Computed values

Q: What does DFT (PBE) give for InBSb2 [#115]?
A: The B0 is 55 GPa.

Task: estimate the optB88-vdW result for rock-salt lanthanum arsenide [#225] (ε_[110] = +0.5%, uniaxial) (remark: doubtful).
Answer: DOS within ~0.2 eV of EF 0.102 states/eV per atom

Q: What does vdW-DF-C09 give for B2 MgAg [Pm-3m] (+1.5% biaxial strain in the (111) plane)?
A: The DOS within ~0.2 eV of EF is 0.288 states/eV per atom, the Fermi-surface average of vF is 12.96 10⁵ m/s, the E_strained − E_unstrained is 4.593 meV/atom and the ⟨σ∥⟩ (tension positive) is 2.573 GPa.

Q: What does DFT-LDA give for nickel(II) oxide [#129] (in the SnO lattice)?
A: The DOS within ~0.4 eV of EF is 1.063 states/eV per atom, the electron spin polarization in an energy window around EF is -46.29 % and the maximum local spin moment is 0.847 Bohr magnetons.
Experimentally, unstrained NiO (NaCl type) has an ordered moment of 1.8 μB (for Ni, low temperature, neutron diffraction).

Q: What does r2SCAN meta-GGA give for a nanosheet of W2SSe3 (in-plane uniaxial ε = +1%, ⊥ shortest lattice translation)?
A: The cell length a is 3.275 Å, the b-axis lattice constant is 5.737 Å, the mean NN distance is 2.475 Å, the thickness between the outermost atoms is 3.369 Å, the minimum distance from S to its nearest neighbors is 2.415 Å and the d_max from S to its first coordination shell is 2.416 Å.

Q: What does PET-OMat-S (machine-learned potential) give for the Ta-W compound TaW7 [#10] (-2.25% axial strain along [001] at fixed cross-section)?
A: The E_strained − E_unstrained is 12.37 meV/atom and the stress along the uniaxial loading direction (positive for tension) is -11.04 GPa.

Task: estimate the PET-MAD-S 1.6 (machine-learned potential) result for CuZnGaSb2 [Pmmm] (remark: without LO-TO splitting).
Answer: ω_max(Γ) 202 cm-1

Task: estimate the DFT (PBEsol) result for Al3GaP2As2 [#25].
Answer: E_f -0.46 eV/atom

Task: estimate the DFT (PBEsol) result for InAlAsSb [P3m1].
Answer: cell volume per atom 28.6 Å³/atom

Task: estimate the MACE-MPA-0 (machine-learned potential) result for the titanium bismuth aluminum oxide TiBiAl2O6 [#155].
Answer: cell volume per atom 10.4 Å³/atom

Task: estimate the PET-OMat-S (machine-learned potential) result for VTiCN [#156].
Answer: B0 274 GPa

Task: estimate the SevenNet-0 (machine-learned potential) result for the hafnium zirconium niobium nitride HfZrNbN3 [#44].
Answer: E_f -1.51 eV/atom